First-principles data

ordered Ta0.5Nb0.5C [#166], (0001) plane strained biaxially by +2.4% | PBEsol+SOC | N(E) within ~0.2 eV of EF 0.365 states/eV per atom | mean Fermi speed 6.957 10⁵ m/s
FePt2Ni [P4/mmm] | rSCAN | N(E) within ~0.2 eV of EF 0.583 states/eV per atom | mean Fermi speed 4.387 10⁵ m/s | spin polarisation in the vicinity of the Fermi level -53.35 % | maximum spin magnetic moment on a single atom 3.400 μ_B
V-Ga compound VGa3 [#223], 15 GPa | DFT (PBEsol) (remark: not the ground state; doubtful) | N(E) within ~0.2 eV of EF 0.801 states/eV per atom | spin polarisation in the vicinity of the Fermi level 58.45 % | maximum spin magnetic moment on a single atom 0.366 μ_B
titanium vanadium carbide (TiVC2) [#166], (11-20) plane strained biaxially by -2% | DFT (PBE) | N(E) within ~0.2 eV of EF 0.403 states/eV per atom | mean Fermi speed 4.147 10⁵ m/s | strain energy 15.39 meV/atom | mean in-plane stress (negative in compression) -13.18 GPa